When uranium palladium germanide (UPdGe) in No. 189 is calculated with HSE06 hybrid DFT, the density of states within about 0.2 eV of the Fermi level is 0.515 states/eV per atom, the spin polarisation near the Fermi level is 37.74 % and the largest spin moment on one atom is 2.341 μB.
When hafnium titanium germanide (HfTiGe) in No. 189 (uniaxially strained by +2% along [11-20]) is calculated with DFT (PBEsol), the density of states within about 0.2 eV of the Fermi level is 0.482 states/eV per atom, the energy relative to the unstrained cell is 4.167 meV/atom and the uniaxial stress, positive in tension is 3.961 GPa.
When barium iridium oxide (BaIrO2) in No. 63 is calculated with rVV10+SOC, the density of states within about 0.2 eV of the Fermi level is 0.407 states/eV per atom.
We ran DFT (PBEsol) on Sn3CGe2 in Imm2 (at 6 GPa) and found that its density of states within about 0.2 eV of the Fermi level is 0.087 states/eV per atom.
When Sc4As2SbSe in No. 10 is calculated with r2SCAN meta-GGA, the density of states within about 0.2 eV of the Fermi level is 0.282 states/eV per atom.
We ran LAK on Ru9Pt intermetallic in No. 187 and found that its density of states within about 0.2 eV of the Fermi level is 0.826 states/eV per atom.
We ran DFT (PBEsol) on Y2Ni2Zn intermetallic in No. 71 and found that its density of states within about 0.2 eV of the Fermi level is 0.684 states/eV per atom.
When platinum zinc silicide (Pt2ZnSi2) in No. 12 is calculated with DFT-LDA, the density of states within about 0.2 eV of the Fermi level is 0.278 states/eV per atom, the shear modulus (Hill average) is 59.85 GPa, the Young's modulus (Hill average) is 160.7 GPa, the Poisson's ratio (Hill average) is 0.342, the longitudinal speed of sound in a polycrystal is 4.792 km/s and the transverse speed of sound in a polycrystal is 2.347 km/s.
We ran DFT (PBEsol) on chromium tantalum molybdenum carbide (Cr2TaMoC4) in No. 25 (uniaxially strained by +1.5% along [010]) and found that its density of states within about 0.2 eV of the Fermi level is 0.473 states/eV per atom, its energy relative to the unstrained cell is 4.592 meV/atom and its uniaxial stress, positive in tension is 10.53 GPa.
When Cr2Mn3Al intermetallic in No. 123 is calculated with DFT (PBEsol), the density of states within about 0.2 eV of the Fermi level is 0.707 states/eV per atom.
We ran DFT (PBEsol) on SrMg2InGe in I4mm (at 4.5 GPa) and found that its density of states within about 0.2 eV of the Fermi level is 0.262 states/eV per atom.
When SnZr4C2Se in No. 187 ((0001) biaxial strain, ε = -1.5%) is calculated with HSE06 hybrid DFT, the density of states within about 0.2 eV of the Fermi level is 0.304 states/eV per atom, the energy relative to the unstrained cell is 7.189 meV/atom and the mean in-plane stress, positive in tension is -4.479 GPa.
We ran HISS+SOC on La2Zn5Al3 intermetallic in No. 115 (under 4.5 GPa pressure) (remark: doubtful) and found that its density of states within about 0.2 eV of the Fermi level is 0.297 states/eV per atom.
We ran HSE06 hybrid DFT on BaVMnP2 in I-4m2 (-1.5% biaxial strain in the (001) plane) (remark: doubtful) and found that its density of states within about 0.2 eV of the Fermi level is 0.167 states/eV per atom, its spin polarisation near the Fermi level is -92.79 % and its largest spin moment on one atom is 3.733 μB.
We ran DFT (PBEsol) on lanthanum hexaboride in No. 221 (keeping the CaB6 lattice) and found that its density of states within about 0.2 eV of the Fermi level is 0.128 states/eV per atom, its shear modulus (Hill average) is 133.6 GPa, its Young's modulus (Hill average) is 322.0 GPa, its elastic constant C11 is 493.2 GPa, its elastic constant C12 is 26.79 GPa and its elastic constant C44 is 90.30 GPa. When unstrained LaB6 (Pm-3m) is measured, the Young's modulus is 479 GPa (298 K), the C11 is 453.3 GPa (single crystal, 300 K, sound velocity), the C12 is 18 GPa (single crystal, 200 K, ultrasonic) and the C44 is 84 GPa (single crystal, 200 K, ultrasonic).
When La2Co2Ga in R-3m (on the lattice of La2Co2Si) is calculated with HSE06 hybrid DFT, the density of states within about 0.2 eV of the Fermi level is 0.840 states/eV per atom.
We ran BEEF-vdW on Cu4ZnSn intermetallic in No. 12 and found that its density of states within about 0.2 eV of the Fermi level is 0.257 states/eV per atom.
When magnesium tin selenide (MgSnSe2) in No. 123 (keeping the MgPbSe2 lattice) is calculated with DFT-LDA, the density of states within about 0.2 eV of the Fermi level is 0.092 states/eV per atom.
We ran SOGGA on ScSe3 in Cmcm (-1.2% uniaxial strain along [010]) and found that its density of states within about 0.2 eV of the Fermi level is 0.206 states/eV per atom.
When gamma-molybdenum monocarbide in No. 187 ((0001) biaxial strain, ε = +1.5%) is calculated with HSE06 hybrid DFT, the density of states within about 0.2 eV of the Fermi level is 0.166 states/eV per atom and the mean Fermi velocity is 6.150 10⁵ m/s.
We ran rev-vdW-DF2 on LaIr2Sn2 intermetallic in No. 139 and found that its density of states within about 0.2 eV of the Fermi level is 0.461 states/eV per atom.
We ran SCAN on Hf2MnNi2 intermetallic in No. 71 and found that its density of states within about 0.2 eV of the Fermi level is 0.907 states/eV per atom, its spin polarisation near the Fermi level is -9.12 % and its largest spin moment on one atom is 3.560 μB.
When Cd4SnSSe4 in No. 160 is calculated with HSE06 hybrid DFT, the density of states within about 0.2 eV of the Fermi level is 0.057 states/eV per atom.
When YPt2Sn in P63/mmc is calculated with MS-PBEl, the density of states within about 0.2 eV of the Fermi level is 0.430 states/eV per atom.